Simulation summary

## OH-terminated amorphous SiO2 (4.1 OH nm⁻²), reaction [C4H12NSi]* + Mo(MeCp)(CO)2(NO) → [C4H12NSi]Mo(MeCp)(CO)(NO)* + CO (Mo(MeCp)(CO)2(NO) = dicarbonyl(methylcyclopentadienyl)(nitrosyl)molybdenum) at a full inhibitor layer of bis(dimethylamino)dimethylsilane (bound by SiMe2(NMe2)2 + H* → SiC4H12N* + C2H7N; 2.1 per nm²), 1.45 nm² supercell, gas pressure 10 Pa
transition-state theory on ωB97M-V//r²SCAN+rVV10 results
remark: not checked against measurements; an unconfirmed saddle; one patch of a glass that a learned potential made; the slab has a lower form; with estimated vibrations
log10 of the surface reaction rate constant relative to the adsorbed state, k in s⁻¹, T = 250 °C: -4.5

## OH-terminated amorphous HfO2 (6.7 OH nm⁻²), reaction [C4H9S]* + ZnEt2 → Et* + [C4H9S]ZnEt (ZnEt2 = diethylzinc) at a full inhibitor layer of butanethiol (bound by BuSH + OH* → C4H9S* + H2O; 3.3 per nm²), 1.19 nm² supercell, gas pressure 10 Pa
transition-state theory on optB88-vdW//r²SCAN+rVV10 results
remark: not checked against measurements; from a constrained structure, not a true saddle; one patch of a glass that a learned potential made; the constraint may raise the top; with estimated vibrations
log10 of the surface reaction rate constant relative to the adsorbed state, k in s⁻¹, T = 250 °C: 5.2

## OH-terminated amorphous Ta2O5 (4.7 OH nm⁻²), reaction O-H* + Ru(EtCp)(dmpd) → O-Ru(dmpd)* + EtCpH (Ru(EtCp)(dmpd) = (2,4-dimethylpentadienyl)(ethylcyclopentadienyl)ruthenium), 1.27 nm² supercell, gas pressure 10 Pa
transition-state theory on optB88-vdW//r²SCAN+rVV10 results
remark: r2SCAN+rVV10 missed its lab check on sticking probabilities; one patch of a glass that a learned potential made; the saddle may be that of another motion; the slab has a lower form
log10 of the surface reaction rate constant relative to the adsorbed state, k in s⁻¹, T = 250 °C: 0.1

## 4H-SiC(0001) with 1 ML of H (one atop each surface Si), reaction Si-H* + Hf(NEtMe)4 → Si-NEtMe* + HfH(NEtMe)3 (Hf(NEtMe)4 = tetrakis(ethylmethylamido)hafnium), 1.56 nm² supercell, gas pressure 10 Pa
transition-state theory on rev-vdW-DF2//r²SCAN+rVV10 results
remark: this method missed its lab check on sticking probabilities; a lower path may exist; on the hexagonally stacked one of this polytype's two terraces; with estimated vibrations
log10 of the surface reaction rate constant relative to the adsorbed state, k in s⁻¹, T = 250 °C: -16.2

## amorphous WO3, OH coverage 4.1 nm⁻² (native WOx model), reaction O-H* + Ru(PhEt)(Et-chd) → O-Ru(Et-chd)(PhEt·H)* (Ru(PhEt)(Et-chd) = (1-ethyl-1,4-cyclohexadiene)(ethylbenzene)ruthenium), 1.46 nm² supercell, gas pressure 10 Pa
transition-state theory on HSE06-D3(BJ)//r²SCAN+rVV10 results
remark: r2SCAN+rVV10 missed its lab check on sticking probabilities; a lower path may exist; an electron probably moves on adsorption; crowded by its periodic images; its electronic state is in doubt; one patch of a glass that a learned potential made; the adsorbed molecule is an ion; with estimated vibrations
log10 of the surface reaction rate constant relative to the adsorbed state, k in s⁻¹, T = 250 °C: 7.1

## clean Cu(111), reaction [C2H5O]* + HfCl4 → Cl* + [C2H5O]HfCl3 at a full inhibitor layer of ethanol (bound by EtOH → C2H5O* + ½ H2; 4.7 per nm²), 1.48 nm² supercell, gas pressure 10 Pa
transition-state theory on optB88-vdW//r²SCAN+rVV10 results
remark: not checked against measurements; a lower path may exist; from a constrained structure, not a true saddle; the top may be a constrained point on the way into the layer; with estimated vibrations
log10 of the surface reaction rate constant relative to the adsorbed state, k in s⁻¹, T = 250 °C: 9.6

## OH-terminated amorphous Al2O3 (7.2 OH nm⁻²), reaction Ru(acac)2(CO)2 → Ru(acac)2(CO)* + CO (Ru(acac)2(CO)2 = bis(acetylacetonato)dicarbonylruthenium), 2.22 nm² supercell, gas pressure 10 Pa
transition-state theory on HSE06-D3(BJ)//r²SCAN+rVV10 results
remark: r2SCAN+rVV10 missed its lab check on sticking probabilities; a higher saddle may lie on the way; an unconfirmed saddle; an upper limit; one patch of a glass that a learned potential made; the slab has a lower form; with estimated vibrations
log10 of the surface reaction rate constant relative to the adsorbed state, k in s⁻¹, T = 250 °C: -4.5

## (2×1)-reconstructed Si0.5Ge0.5(100) with each dimer atom capped by one H, reaction GeCl4 → GeCl3* + Cl* (opening one of the surface's Si-Ge bonds), 1.22 nm² supercell, gas pressure 10 Pa
transition-state theory on optB88-vdW//r²SCAN+rVV10 results
remark: r2SCAN+rVV10 missed its lab check on sticking probabilities; a lower path may exist; an upper limit; one random arrangement of the alloy; other bonds change too; with estimated vibrations
log10 of the surface reaction rate constant relative to the adsorbed state, k in s⁻¹, T = 250 °C: 1.0

## clean Ru(0001), reaction RuO4 → RuO3* + O* at a full inhibitor layer of octylphosphonic acid (bound by OctPO3H2 → PC8H18O3* + ½ H2; 5.7 per nm²), 1.57 nm² supercell, gas pressure 10 Pa
transition-state theory on optB88-vdW//r²SCAN+rVV10 results
remark: not checked against measurements; from a constrained structure, not a true saddle; its electronic state is in doubt; the top may be a constrained point on the way into the layer; with estimated vibrations
log10 of the surface reaction rate constant relative to the adsorbed state, k in s⁻¹, T = 250 °C: -17.8

## clean Mo(110), reaction [C4H9S]* + AlCl3 → Cl* + [C4H9S]AlCl2* at a full inhibitor layer of butanethiol (bound by BuSH → C4H9S* + ½ H2; 5.9 per nm²), less one molecule per cell,, 1.54 nm² supercell, gas pressure 10 Pa
transition-state theory on optB88-vdW//r²SCAN+rVV10 results
remark: not checked against measurements; from a constrained structure, not a true saddle; the rate leaves out the wait in a deeper state, so may be far too fast; the top may be a constrained point on the way into the layer; with estimated vibrations
log10 of the surface reaction rate constant relative to the adsorbed state, k in s⁻¹, T = 250 °C: 7.1

## hydroxylated m-ZrO2(-111) with 4.5 bridging OH/nm², reaction O-H* + Ru(C6H6)(chd) → O-Ru(chd)(C6H6·H)* (Ru(C6H6)(chd) = (benzene)(1,3-cyclohexadiene)ruthenium), 1.33 nm² supercell, gas pressure 10 Pa
transition-state theory on rev-vdW-DF2//r²SCAN+rVV10 results
remark: this method missed its lab check on sticking probabilities; a higher saddle may lie on the way; a lower path may exist; with estimated vibrations
log10 of the surface reaction rate constant relative to the adsorbed state, k in s⁻¹, T = 250 °C: -8.3

## native oxide of molybdenum, modeled as amorphous MoO3 with 4.1 OH per nm², reaction O-H* + Mo(PhEt)2 → O-Mo(PhEt)(PhEt·H)* (Mo(PhEt)2 = bis(ethylbenzene)molybdenum), 1.46 nm² supercell, gas pressure 10 Pa
transition-state theory on HSE06-D3(BJ)//r²SCAN+rVV10 results
remark: r2SCAN+rVV10 missed its lab check on sticking probabilities; a higher saddle may lie on the way; a lower path may exist; one patch of a glass that a learned potential made; other bonds change too; with estimated vibrations
log10 of the surface reaction rate constant relative to the adsorbed state, k in s⁻¹, T = 250 °C: -2.6

## clean W(110), reaction WF6 → WF5* + F* at a full inhibitor layer of bis(dimethylamino)dimethylsilane (bound by SiMe2(NMe2)2 → SiC4H12N* + C2H6N*; 1.3 per nm²), 1.48 nm² supercell, gas pressure 10 Pa
transition-state theory on optB88-vdW//r²SCAN+rVV10 results
remark: not checked against measurements; from a constrained structure, not a true saddle; the inhibitors move aside, over an unknown barrier; the top may be a constrained point on the way into the layer; with estimated vibrations
log10 of the surface reaction rate constant relative to the adsorbed state, k in s⁻¹, T = 400 °C: 7.3

## disordered RuO2/Ru(0001) with 3.8 OH nm⁻², a stand-in for ruthenium's native oxide, reaction RuCpEt(CO)2 → Ru(C5H5)(CO)2* + Et* (RuCpEt(CO)2 = dicarbonyl(cyclopentadienyl)(ethyl)ruthenium), 1.57 nm² supercell, gas pressure 10 Pa
transition-state theory on rev-vdW-DF2//r²SCAN+rVV10 results
remark: this method missed its lab check on sticking probabilities; its electronic state is in doubt; one patch of a glass that a learned potential made; with estimated vibrations
log10 of the surface reaction rate constant relative to the adsorbed state, k in s⁻¹, T = 250 °C: 6.0

## clean Pt(111), reaction MoO2(acac)2 → MoO2(acac)* + acac* (MoO2(acac)2 = bis(acetylacetonato)dioxomolybdenum), 1.67 nm² supercell, gas pressure 10 Pa
transition-state theory on optB88-vdW//r²SCAN+rVV10 results
remark: r2SCAN+rVV10 missed its lab check on sticking probabilities; a lower path may exist; a structure isn't fully relaxed; the saddle covers only part of the step; with estimated vibrations
log10 of the surface reaction rate constant relative to the adsorbed state, k in s⁻¹, T = 250 °C: 2.1

## clean TiN(100) surface, reaction [C2H5S]* + Ru(EtCp)2 → EtCp* + [C2H5S]Ru(EtCp) (Ru(EtCp)2 = bis(ethylcyclopentadienyl)ruthenium) at a full inhibitor layer of diethyl disulfide (bound by Et2S2 → 2 C2H5S*; 2.8 per nm²), less one molecule per cell,, 1.78 nm² supercell, gas pressure 10 Pa
transition-state theory on rev-vdW-DF2//r²SCAN+rVV10 results
remark: not checked against measurements; from a constrained structure, not a true saddle; the constraint may raise the top; with estimated vibrations
log10 of the surface reaction rate constant relative to the adsorbed state, k in s⁻¹, T = 250 °C: -11.2

## hydroxylated hexagonal La2O3(0001), with 10.0 OH per nm², reaction Ru(EtCp)2 → Ru(EtCp)* + EtCp* (Ru(EtCp)2 = bis(ethylcyclopentadienyl)ruthenium), 1.20 nm² cell, gas at 10 Pa
transition-state theory on HSE06-D3(BJ)//r²SCAN+rVV10 results
remark: r2SCAN+rVV10 missed its lab check on sticking probabilities; crowded by its periodic images; the saddle covers only part of the step; the slab has a lower form; the surface has many forms, and lower ones may exist; with estimated vibrations
log10 of the surface reaction rate constant relative to the adsorbed state, k in s⁻¹, T = 250 °C: -15.9

## Si(110) slab with one H adsorbed on each Si atom of the top layer, reaction Si-H* + Hf(MeCp)2Me(OMe) → Si-Me* + HfH(MeCp)2(OMe) (Hf(MeCp)2Me(OMe) = methoxo(methyl)bis(methylcyclopentadienyl)hafnium), 1.25 nm² supercell, gas pressure 10 Pa
transition-state theory on HSE06-D3(BJ)//r²SCAN+rVV10 results
remark: r2SCAN+rVV10 missed its lab check on sticking probabilities; with estimated vibrations
log10 of the surface reaction rate constant relative to the adsorbed state, k in s⁻¹, T = 250 °C: -7.2

## bare TiSi2 (C54) (001), reaction Hf(NMe2)4 → C8H23HfN4* + H* (by C-H scission; Hf(NMe2)4 = tetrakis(dimethylamido)hafnium) at a full inhibitor layer of butanethiol (bound by BuSH → C4H9S* + H*; 5.1 per nm²), 1.57 nm² supercell, gas pressure 10 Pa
transition-state theory on optB88-vdW//r²SCAN+rVV10 results
remark: not checked against measurements; a higher saddle may lie on the way; an unconfirmed saddle; the slab has a lower form; with estimated vibrations
log10 of the surface reaction rate constant relative to the adsorbed state, k in s⁻¹, T = 250 °C: -22.2
log10 of the reaction probability per surface collision at 250 °C: -34.9

## amorphous Si2N2O (1.7 NH2/nm², 3.4 OH/nm², 3.4 NH/nm²), reaction O-H* + Ru(PhEt)(Et-chd) → O-Ru(Et-chd)(PhEt·H)* (Ru(PhEt)(Et-chd) = (1-ethyl-1,4-cyclohexadiene)(ethylbenzene)ruthenium), 1.18 nm² supercell, gas pressure 10 Pa
transition-state theory on rev-vdW-DF2//r²SCAN+rVV10 results
remark: this method missed its lab check on sticking probabilities; a higher saddle may lie on the way; a lower path may exist; an unconfirmed saddle; crowded by its periodic images; from a constrained structure, not a true saddle; its edge-sharing tetrahedra may be unusually reactive; one patch of a glass that a learned potential made; the slab has a lower form; with estimated vibrations
log10 of the surface reaction rate constant relative to the adsorbed state, k in s⁻¹, T = 250 °C: -2.3

## bare cubic TaN(100), distorted, reaction HfCpCl3 → C5H4Cl3Hf* + H* (by C-H scission, with the H going to the surface's N; HfCpCl3 = trichloro(cyclopentadienyl)hafnium), 1.54 nm² supercell, gas pressure 10 Pa
transition-state theory on rev-vdW-DF2//r²SCAN+rVV10 results
remark: this method missed its lab check on sticking probabilities; a structure isn't fully relaxed; its electronic state is in doubt; the ideal slab's distortion is peculiar to this cell; with estimated vibrations
log10 of the surface reaction rate constant relative to the adsorbed state, k in s⁻¹, T = 250 °C: 1.0

## bare Co(0001), reaction [C4H9O3P]H* + MoO2Cl2 → [C4H9O3P]MoOCl2(OH)* at a full inhibitor layer of butylphosphonic acid (bound by BuPO3H2 → PC4H10O3* + ½ H2; 5.4 per nm²), 1.47 nm² cell, gas at 10 Pa
transition-state theory on rev-vdW-DF2//r²SCAN+rVV10 results
remark: not checked against measurements; a higher saddle may lie on the way; an unconfirmed saddle; with estimated vibrations
log10 of the surface reaction rate constant relative to the adsorbed state, k in s⁻¹, T = 400 °C: -6.7